DFT results

Within r2SCAN meta-GGA, Al7P2As3Bi2 in R3m is found to have a density of 4.320 g/cm³, a mean distance to the nearest neighbour of 2.463 Å, a lattice constant a of 4.100 Å, a lattice constant c of 70.77 Å and a mean distance from the Bi site to its 4 nearest neighbours of 2.651 Å.